When Bi-segregated Mo(110)/Ru(0001) coincidence interface (one solute atom per 1.05 nm², matched at 15:16 surface cells, rotated by 24.7°, Ru strained by 3% and 0.9%) is calculated with r²SCAN (remark: not checked against measurements; an idealized interface, with no sites tried inside the Ru), the surface segregation energy of the solute at the Ru fracture surface relative to a substitutional site in bulk Mo (negative = favorable) is -4.13 eV.
When substitutional N on the O site in cubic Sc2O3 (#206) (net spin 1 μB at charge +4 and 2 μB at charge +3, in a metastable form at charge +3) is calculated with r2SCAN + one-dimensional multiphonon theory with HSE06 coupling (remark: it has rearranged away from the named sites; one charge is never the lowest (negative U); a lower electronic state was found; from an extrapolated curve; other routes probably dominate; such values missed their lab check badly, and real capture can be far faster), the electron capture cross section by direct multiphonon emission at 300 K for the defect in charge state +4 is 2.1e-15 cm².
We ran r2SCAN+rVV10 with HSE06 band edges on interstitial C in Bi3SbTe6 (R-3m) (an ordered alloy, in the growth that favours it most, with chemical potentials relative to the elements of 0 eV for C) (remark: a lower state may be missing; not checked against measurements) and found that its formation energy (charge +4, Fermi level at VBM) is 3.70 eV, its formation energy (charge +3, Fermi level at VBM) is 3.85 eV, its formation energy (charge +2, Fermi level at VBM) is 4.07 eV, its formation energy (charge +1, Fermi level at VBM) is 4.14 eV, its formation energy (charge 0, Fermi level at VBM) is 4.30 eV and its formation energy (charge -1, Fermi level at VBM) is 4.74 eV.
We ran r²SCAN on an In atom (bonded to 5 O; 3.96 Å from the defect) at an O vacancy (charge 0; the missing O was bonded to 3 In; nearest metals In at 1.7 Å, In at 1.8 Å, In at 2.1 Å, In at 3.5 Å and In at 3.8 Å) in amorphous In-Zn mixed oxide with a molar In-to-Zn ratio of 5:1 (remark: not checked against measurements; a learned potential made the glass; it may ionize in a larger cell; with the core hole its sign may differ) and found that its In 1s binding energy shift in the initial-state approximation, relative to the In mean in the pristine film is 0.07 eV and its ΔEB(In 1s, initial state) with respect to the same site in the defect-free cell is 0.00 eV.
We ran PBEsol on r2SCAN geometries on substitutional Os on the N site in Nb4N3 (#139) (the lowest of the inequivalent sites) (remark: not checked against measurements) and found that its dissolution energy of Os with bulk Os and N2 as reference states is 8.47 eV.
We ran r²SCAN on monoclinic (P21/c) HfO2 with Sc on 6.25% of the cation sites and V on 6.25% of the cation sites (stress-free, one quasi-random Hf28Sc2V2O64 cell) and found that its tr(ε^S)/3 (static, relative) is 20.3, its lowest principal static dielectric constant at constant strain is 15.3, its intermediate principal static dielectric constant at constant strain is 22.0 and its largest principal static relative permittivity ε^S is 23.5.
When Ga-substituted ZnSe (F-43m, 3.12% Ga occupancy on the Zn site, 6.9×10²⁰ cm⁻³) (periodic array of neutral dopants, at the undoped r2SCAN lattice) is calculated with r²SCAN (remark: not checked against measurements), the average relative change in lattice parameter for an unconstrained cell is 0.253 %, the fractional lattice constant change divided by dopant number density is 3.68 Å3 and the calculated strain-induced band-gap shift (dopant lattice strain only) is -0.033 eV.
When an anatase TiO2 supercell of 12 formula units containing 3 substitutional B (Ti site) and 1 interstitial B (lowest arrangement found, stress-free, space group P1, the ideal anatase cell's axes a ≤ b) is calculated with r2SCAN+rVV10 (remark: not checked against measurements; includes local shifts around the defects), the mean Ti polar displacement along the a axis is 0.129 angstrom, the mean polar off-centring of titanium along the b axis is 0.016 angstrom, the site-averaged Ti polar displacement δc is 0.069 angstrom and the polarization P from ionic displacements and formal charges is 22.0 μC/cm².
When Ti on Hf's site next to a vacancy of O in monoclinic HfO2 (P21/c) (on the O site with 3 Hf neighbours at a mean 2.08 Å, net spin 0 μB at charge +2 and 1 μB at charge +1) is calculated with DD-r2SCAN (remark: from an extrapolated curve; such barriers missed their lab check, and real ones can be far lower), the classical electron capture barrier at charge +2 from the configuration coordinate diagram is 1.11 eV.
When one impact of a neutral 35 eV Ar atom on ML WS2 (incident along the normal, aimed at a point 0.1 Å from the highest atom, which is S, on a line that passes 0.10 Å from S at the top and 1.73 Å from W 1.6 Å below the top, slab at 0 K) is calculated with RPBE on r2SCAN geometries (remark: not checked against measurements; one trajectory, not a mean), the ΔE from the pre-impact slab and free projectile to the relaxed slab and everything that left it, at rest is 10.21 eV.
When an O atom (bonded to 3 Ga; 2.90 Å from the defect) at interstitial H (charge -1; as H on metal; nearest metals Ga at 1.5 Å, Ga at 2.5 Å, Ga at 2.8 Å, Ga at 3.0 Å and Ga at 3.1 Å) in amorphous Ga-Zn mixed oxide with a molar Ga-to-Zn ratio of 2:1 is calculated with r²SCAN (remark: not checked against measurements; a learned potential made the glass; usually not the lowest form at this charge; without the cell's charged background, about 0.2 eV higher per unit of positive charge; with the core hole its sign may differ), the O 1s binding energy shift in the initial-state approximation, relative to the O mean in the pristine film is 0.59 eV and the ΔEB(O 1s, initial state) with respect to the same site in the defect-free cell is 0.10 eV.
We ran r2SCAN+rVV10 on a single P adatom on the Pt(111) surface (remark: this method missed its lab check on barriers; the program warned about an electronic state) and found that its activation energy for adatom hopping along the easiest direction is 0.568 eV.
When the band of the wag of SH2 bonded to Zn (mixed with the rock of SH2 bonded to Zn; the higher in wavenumber of 2 such; one mode per cell) at the reacting site before the step S-H* + HfCl4 → S-HfCl3* + HCl on zinc-blende ZnS(110), with one H2S for each top Zn, a third of them split into SH and H (1.2 nm² cell) is calculated with GGA-PBEsol (remark: not checked against measurements; rough, from few k-points), the IR intensity per cell summed over both in-plane directions is 14 km/mol.
We ran HSE on substitutional Ti on the La site in hexagonal La2O3 (#164) (charge +2, spin 1/2, about Cs symmetry, nucleus: O with 4 La at 2.37 to 2.44 Å, 2.96 Å from the atom with the most spin, mean of 2 alike) and found that its oxygen-17 hyperfine interaction tensor eigenvalue closest to zero is 1.19 MHz, its ¹⁷O A-tensor eigenvalue of intermediate magnitude is 1.30 MHz, its principal component of A(¹⁷O) with the largest absolute value is -9.02 MHz and its core-polarization contribution to the ¹⁷O isotropic hyperfine coupling constant is 2.73 MHz.
We ran r²SCAN on orthorhombic MgZnO2 (Pmc2₁) doped with Hf at 3.12% of the Mg sites, i.e. 6.6×10²⁰ Hf per cm³ (ordered alloy, periodic array of neutral dopants, at the undoped r2SCAN lattice, no spin-orbit coupling) (remark: not checked against measurements) and found that its average energy above the valence band maximum of the Hf d level in the conduction band is 5.55 eV, its lowest energy of the hafnium d level in the conduction band, referenced to the top of the valence band is 5.29 eV, its upper edge of the hafnium d resonance in the conduction band with respect to the valence-band maximum is 6.40 eV, its filling fraction of the Hf d band within the conduction band is 0.0 % and its Hf contribution to the Hf d-derived level in the conduction band is 53 %.
We ran r2SCAN+rVV10 on rev-vdW-DF2 geometries on an ordered monolayer of the thiol C8H18S (R-SH → RS* + ½ H2, R = octyl) on pristine Ni(111) (4.81 molecules per nm², 1 per cell) (remark: not checked against measurements) and found that its ΔE_rxn per molecule (vs uncoated surface + gas, negative if favourable) is -2.38 eV and its work function of the surface without the monolayer is 5.00 eV.
When wurtzite-structure ZnO containing 4.17 at.% lithium and 4.17 at.% aluminum relative to total cations (stress-free, one quasi-random Zn44Li2Al2O48 cell, uniform polarization reversal through the layered hexagonal structure) is calculated with DFT-LDA (remark: not checked against measurements), the energy barrier for polarization reversal is 108.4 meV per formula unit, the energy of the switched state relative to the initial state, with the dopant sites unchanged is -1.0 meV per formula unit and the Ps = ΔP/2 along the c axis is 88.6 μC/cm².
We ran rev-vdW-DF2 on the elementary step Ta(CH3)3Cl2* → Ta(CH2)(CH3)2Cl2* + H* on the H-precovered (17.2 per nm²) Al-terminated Al3Ta(110) surface (1.4 nm² cell) (remark: this method missed its lab check on clean surfaces' barriers; the surface itself rearranges; the layer rearranges into a higher form than its reference, and a lower one may exist; the search may have missed a lower arrangement of the layer; may include a further rebuilding of the surface; a lower path may have been missed) and found that its reaction barrier measured from the adsorbed reactant is 1.42 eV and its energy of the activated complex relative to the reactant in the gas phase is 0.74 eV.
When splitting of Al(CH3)2F* into Al(CH3)F* + CH3* on the mixed aluminum/ruthenium-terminated RuAl(110) surface is calculated with harmonic transition-state theory on rev-vdW-DF2 (remark: this method missed its lab check on barriers), the log10(kf/s⁻¹) at 200 °C is 12.4, the log10(kf/s⁻¹) at 300 °C is 12.4, the log10(kf/s⁻¹) at 400 °C is 12.4, the log10 of the reverse rate constant in s⁻¹ at 300 °C, per site at unit coverages is 10.8 and the reactive sticking coefficient at 300 °C (log10) is 0.0.
When substitutional Ag on the B site in c-BN is calculated with r²SCAN (remark: the spin is unsure; this charge state isn't settled), the local magnetic moment on the Ag atom in charge state 0, within its PAW sphere is 0.52 μB.
We ran r2SCAN+rVV10 on r2SCAN geometries on (111) cleavage through a layer of interstitial F in Ir (#225) (3.91 F per nm² or 1 per 4 primitive cells of the plane, neutral cell, cut between atomic planes 2.22 Å apart) (remark: not checked against measurements; r2SCAN probably overstates the clean faces' magnetism) and found that its change in relaxed work of separation per F atom (bulk-to-surface segregation energy, negative if embrittling) is -6.96 eV, its relaxed (W_sep − W_sep,pure)/W_sep,pure is -73.9 % and its relaxed W_sep (total for the two surfaces) is 1.541 J/m^2.
When the aqueous oxidation of the Si-P bond of Si(OH)3-PH2 (a cluster model of phosphorus-doped silicon) by H2O2 (3 further explicit waters, etchant at 1 mol/L, multistep oxidation) is calculated with r2SCAN-D4/SMD//B3LYP-D4 (remark: this method missed its lab check; a lower path may exist), the Gibbs free energy barrier at 25 °C (largest rise from the reactants or any preceding minimum) is 68.3 kJ mol⁻¹ and the log10 of the per-bond transition state theory rate in s⁻¹ at 25 °C in 1 M etchant is 0.8.
We ran harmonic transition-state theory on RPBE//rev-vdW-DF2 on the reaction Al(CH3)(Cp)* → Al(Cp)* + CH3* on Al/Rh-terminated RhAl(110) (remark: an adsorbate's ring lies on the surface, and has nearly left its metal) and found that its log10(kf/s⁻¹) at 200 °C is 5.6, its log10(kf/s⁻¹) at 300 °C is 7.0 and its log10(kf/s⁻¹) at 400 °C is 8.1.
We ran r2SCAN+rVV10//rev-vdW-DF2 on SiH2I2* dissociation into SiHI2* and H* on Si-terminated Mo3Si(110) with 8.9 preadsorbed Cl atoms per nm² (1.35 nm² cell) (remark: the same calculation in rev-vdW-DF2 missed its lab check on clean surfaces' barriers; the barrier may be too high, as the path starts above the reactants' lowest state; the surface itself rearranges; the layer rearranges into a higher form than its reference, and a lower one may exist) and found that its energy of the activated complex relative to the reactant in the gas phase is 2.27 eV.